DFT results

crystal, space group, functional, lowest zone-centre optic mode frequency (negative when imaginary) [cm^-1], lattice thermal conductivity perpendicular to the c axis at 300 K [W/m-K], lattice thermal conductivity κL along c at 300 K [W/m-K]
Pb3SSeTe, "P3m1, no. 156", DFT-PBEsol, 42.65, 1.032, 1.153